DFT results

crystal & symmetry & case & functional & remark & calculated band gap [eV] & expt. \\
\hline
CdS & - & (110) film, about 10 Å thick, with Te for the outermost S & HSE06@PBE & - & 1.63 & - \\
scheelite-type HfGeO4 & - & - & PBEsol & - & 4.21 & - \\
Ta2O3Se & P3m1 & - & optB86b-vdW & - & 0.00 & - \\
InGaSe2 & P3m1 & ultrathin sheet, 2 ML & HSE06@PBE & - & 1.67 & - \\
Co2Ag2Si3Ge & Pm & - & r2SCAN+rVV10 & - & 0.00 & - \\
(0 1 0) AgGaAsBr surface & Cc & 8.3 Å thick film & PBEsol & - & 1.12 & - \\
rock-salt InN & Fm-3m & - & PBE & doubtful: the gap is so narrow that the bands may be crossed or inverted & 0.05 & InN (P63mc): band gap 0.7 eV (approximate) \\
Si3N4 & - & (0001)-oriented film, around 7 Å in thickness & LDA & - & 1.87 & - \\